Calculated properties

According to r²SCAN+rVV10, a loss peak (mostly the O-H stretch of OH bonded to Si) in the infrared difference spectrum (after less before, reacting groups only, field normal to the surface, 20 cm-1 line width) of the step O-SiMe3* + BCl3 → O-BCl2* + SiMe3Cl (earlier: SiMe3(NMe2) binds at O-H and loses NMe2 as HNMe2) on alpha-cristobalite SiO2 (101) surface carrying 4.9 × 10¹⁴ single silanols/cm² (cell area 1.6 nm²) (remark: not checked against measurements; the product may have lower forms) has an infrared intensity lost (per cell, as that of one line of the same height) of 24 km/mol.